Calculated properties

Calculations on rhombohedral ordered In0.25Al0.75As0.75Sb0.25 (R3m, No. 160) with HSE06 yield a V/N of 25.8 A^3/atom.
Calculations on a neutral Al vacancy (site 1 of 3) in Sr2Pt3PdAl4 (P-4m2) (30-atom cell, from the pure elements) with LDA (remark: doubtful: it includes the strain energy of another functional's geometry) yield an E_form of 2.48 eV.
With PBEsol, we obtain for monoclinic RbO2F2 (C2/m, No. 12) an electronic DOS in a window of about ±0.2 eV centered on the Fermi energy of 0.859 states/eV per atom.
With HSE06, we obtain for orthorhombic PdRbCsH2 (Cmcm, No. 63) a formation enthalpy of -0.31 eV per atom.